Simulation summary

[HSE06-D3//r²SCAN+rVV10] W(CO)6 adsorbed on a bare GaN(10-10) slab, molecular adsorption, coverage 1.01 nm⁻² (remark: not checked against measurements; at best metastable, as a reacted form is lower in r2SCAN+rVV10): adsorption energy (negative if bound) = -2.35 eV
[rev-vdW-DF2//r²SCAN+rVV10] Hf(NMe2)4 adsorbed on bare tetragonal SrTiO3(001), TiO2-ended, molecular adsorption, coverage 0.83 nm⁻² (remark: not checked against measurements; partly dissociated, with a bond stretched by over 18%; the real surface's reconstruction is left out; at best metastable, as a reacted form is lower in r2SCAN+rVV10; a bond of the surface opens): adsorption energy (negative if bound) = -3.70 eV
[r²SCAN+rVV10//rev-vdW-DF2] SiH2Cl2/NiSi(111) adsorption system (Ni/Si-terminated, 8.6 CO/nm² preadsorbed), A = 1.16 nm² (remark: the same calculation in rev-vdW-DF2 missed its lab check on clean surfaces; the surface itself rearranges): adsorption energy (negative if bound) = -0.43 eV, change in adsorption energy from the clean surface (positive if weaker) = -0.01 eV
[r²SCAN+rVV10] acetic acid adsorbed on bare diamond(100), with symmetric dimers (2×1), molecular adsorption, coverage 0.99 nm⁻² (remark: this method missed its lab check; a lower magnetic state wasn't used; at best metastable, as a reacted form is lower in r2SCAN+rVV10): adsorption energy (negative if bound) = -2.03 eV
[rev-vdW-DF2] H2 adsorbed on Al-terminated γ-TiAl(110) precovered with 4.4 N(CH3)2 per nm², A = 1.37 nm² (remark: this method missed its lab check on clean surfaces): adsorption energy (negative if bound) = -0.07 eV, change in adsorption energy from the clean surface (positive if weaker) = -0.03 eV
[vdW-DF2] BCl3 adsorbed on bare Ru(10-10), coverage 1.09 per nm², intact (remark: the same calculation in r2SCAN+rVV10 missed its lab check; at best metastable, as a reacted form is lower in r2SCAN+rVV10): adsorption energy (negative if bound) = -1.07 eV
[RPBE//rev-vdW-DF2] adsorbed CH3OH on the silicon-terminated (210) surface of HfSi (indexed with b < c < a) (remark: the same calculation in rev-vdW-DF2 missed its lab check): adsorption energy (negative if bound) = -0.61 eV, formation energy (against CH4(g), H2O(g) and H2(g)) = 0.67 eV
[vdW-DF2] TaCl5/Cu(100), clean surface, molecular adsorption, coverage 0.99 nm⁻² (remark: the same calculation in r2SCAN+rVV10 missed its lab check): adsorption energy (negative if bound) = -0.64 eV
[rev-vdW-DF2] Co(Me-amd)2 adsorbed on Si-terminated CoSi2(111) precovered with 16.1 Si per nm², 1.49 nm² cell, Me-amd: N,N'-dimethylacetamidinate (remark: this method missed its lab check on clean surfaces): adsorption energy (negative if bound) = -3.91 eV, change in adsorption energy from the clean surface (positive if weaker) = 0.19 eV
[RPBE-D3//r²SCAN+rVV10] MoF6 adsorbed on Si0.5Ge0.5(100), with OH on each dimer's Si and H on its Ge, on alternate sides of the row, coverage 0.82 per nm², intact (remark: not checked against measurements; the gap nearly closes, so it's sensitive to the cell and method; one random arrangement of the alloy; at best metastable, as a reacted form is lower in r2SCAN+rVV10): adsorption energy (negative if bound) = -0.88 eV
[r²SCAN+rVV10] Hf(NMe2)4 adsorbed on fluorinated bixbyite In2O3(111), with 10.1 F per nm², molecular adsorption, coverage 0.56 nm⁻² (remark: not checked against measurements; the gap nearly closes, so it's sensitive to the cell and method; one of several forms of this termination; a bond of the surface opens): adsorption energy (negative if bound) = -3.27 eV
[optB88-vdW//rev-vdW-DF2] CH3CCH adsorbed on Al-terminated D023-ZrAl3(110) (remark: the same calculation in rev-vdW-DF2 missed its lab check): adsorption energy (negative if bound) = -2.33 eV, formation energy (against CH4(g) and H2(g)) = 2.44 eV
[r²SCAN+rVV10//rev-vdW-DF2] Al(CH3)2Cl adsorbate on Ni2Al3(10-11), Al-terminated (remark: the same calculation in rev-vdW-DF2 missed its lab check): adsorption energy (negative if bound) = -1.84 eV, formation energy (against Al(s), CH4(g), HCl(g) and H2(g)) = -1.61 eV
[RPBE//rev-vdW-DF2] Si2H6 adsorbed on Mo(321) with an Si precoverage of 5.4 nm⁻², A = 1.11 nm² (remark: the same calculation in rev-vdW-DF2 missed its lab check on clean surfaces; an adsorbate has partly split; it may split as it lands): adsorption energy (negative if bound) = -1.81 eV
[r²SCAN+rVV10//rev-vdW-DF2] RhCl3* on Rh(100) (remark: the same calculation in rev-vdW-DF2 missed its lab check; a pose with a barely broken bond is lower; some starts fell apart, so it may be short-lived): adsorption energy (negative if bound) = -5.62 eV, formation energy (against Rh(s), HCl(g) and H2(g)) = -3.01 eV
[r²SCAN+rVV10] OH adsorbed on bare RuO2(110), coverage 0.85 per nm², intact (remark: this method missed its lab check; the slab's magnetism is unchecked; the slab's magnetism is probably much exaggerated): adsorption energy (negative if bound) = -3.06 eV
[optB88-vdW//rev-vdW-DF2] SiCl2 on Si-terminated tetragonal WSi2(112) with 4.8 preadsorbed N atoms per nm², A = 1.24 nm² (remark: the same calculation in rev-vdW-DF2 missed its lab check on clean surfaces; the surface itself rearranges; the layer has a lower arrangement that the search missed): adsorption energy (negative if bound) = -2.18 eV, change in adsorption energy from the clean surface (positive if weaker) = 0.00 eV
[r²SCAN+rVV10] Ta(NMe2)5 adsorbed on fluorinated β-Ga2O3(010), with 2.9 terminal F and 8.7 bridging F per nm², molecular adsorption, coverage 0.73 nm⁻² (remark: not checked against measurements; partly dissociated, with a bond stretched by over 18%; the surface is metastable, as it has a lower form; a bond of the surface opens): adsorption energy (negative if bound) = -2.99 eV
[optB88-vdW//rev-vdW-DF2] MoBr4/MoSi2(112) adsorption system (tetragonal phase, Si-terminated, 16.9 Si/nm² preadsorbed), A = 1.24 nm² (remark: the same calculation in rev-vdW-DF2 missed its lab check on clean surfaces; the surface itself rearranges; the layer rearranges into a lower form than its reference; an adsorbed state may be short-lived; the layer has a lower arrangement that the search missed): adsorption energy (negative if bound) = -3.12 eV
[RPBE//rev-vdW-DF2] atomic F adsorbed on Al-terminated Al3Ti(110) precovered with 10.7 C per nm², 1.4 nm² cell (remark: the same calculation in rev-vdW-DF2 missed its lab check on clean surfaces; the surface itself rearranges; the layer rearranges into a lower form than its reference; the layer has a lower arrangement that the search missed; may include a further rebuilding of the surface): adsorption energy (negative if bound) = -5.97 eV
[vdW-DF2] Ti(NMe2)4 (TDMAT) adsorbed on the pristine Ta(110) surface, molecular adsorption, coverage 0.81 nm⁻² (remark: the same calculation in r2SCAN+rVV10 missed its lab check): adsorption energy (negative if bound) = -1.55 eV
[RPBE//rev-vdW-DF2] HI on Ir(111) at an initial Cp coverage of 1.9 nm⁻², A = 1.61 nm² (remark: the same calculation in rev-vdW-DF2 missed its lab check on clean surfaces; the layer rearranges into a lower form than its reference): adsorption energy (negative if bound) = 0.07 eV
[optB88-vdW//rev-vdW-DF2] Ti(CH3CH(CH3)O)4 adsorbed on Si-terminated C54-TiSi2(111) precovered with 7.7 CH3 per nm², 1.82 nm² cell (remark: the same calculation in rev-vdW-DF2 missed its lab check on clean surfaces; the surface itself rearranges; an adsorbed state may be short-lived): adsorption energy (negative if bound) = -1.15 eV
[RPBE-D3//r²SCAN+rVV10] CF4 adsorbed on a bare AlN(10-10) slab, molecular adsorption, coverage 1.08 nm⁻² (remark: not checked against measurements): adsorption energy (negative if bound) = -0.15 eV